{"formula": "KPb₂V₃O₁₂ (potassium lead vanadium oxide)", "sg": "R3̄c", "xc": "r2SCAN+U", "density [g/cm³]": 4.24, "energy above competing phases [meV/atom]": 39}
{"formula": "Cu₁₃Ta₂Nb₁₀O₃₆ (copper tantalum niobium oxide)", "sg": "C2/m", "xc": "r2SCAN", "density [g/cm³]": 5.35, "cohesive energy [eV/atom]": 5.93, "states at Fermi level [per eV per atom]": 0.181}
{"formula": "SrScSb (strontium scandium antimonide)", "sg": "I4/mmm", "xc": "r2SCAN", "density [g/cm³]": 4.63, "energy above competing phases [meV/atom]": 24, "cohesive energy [eV/atom]": 3.77, "states at Fermi level [per eV per atom]": 0.66}
{"formula": "Pb₂MgCl₆ (lead magnesium chloride)", "sg": "P3̄", "xc": "r2SCAN+rVV10", "density [g/cm³]": 4.94, "energy above competing phases [meV/atom]": 39, "cohesive energy [eV/atom]": 3.45}
{"formula": "RbPt₂IrSe₆ (rubidium platinum iridium selenide)", "sg": "P6₃/mcm", "xc": "r2SCAN+rVV10", "density [g/cm³]": 6.62, "energy above competing phases [meV/atom]": 0, "cohesive energy [eV/atom]": 4.28}
{"formula": "hexagonal Laves phase HfAl₂", "measured": "density 7.532 g/cm³ (X-ray)", "xc": "r2SCAN", "density [g/cm³]": 7.53, "energy above competing phases [meV/atom]": -51, "cohesive energy [eV/atom]": 5.03, "states at Fermi level [per eV per atom]": 0.28}
{"formula": "Hf3GaPbB3", "sg": "P321", "xc": "r2SCAN", "density [g/cm³]": 11.69, "energy above competing phases [meV/atom]": 70, "cohesive energy [eV/atom]": 6.12, "states at Fermi level [per eV per atom]": 0.22}
{"formula": "ScS (scandium sulfide)", "sg": "P6₃/mmc", "measured": "ScS (Fm-3m): density 3.59 g/cm³ (pycnometry)", "xc": "r2SCAN+rVV10", "density [g/cm³]": 3.58, "cohesive energy [eV/atom]": 5.75, "states at Fermi level [per eV per atom]": 0.538}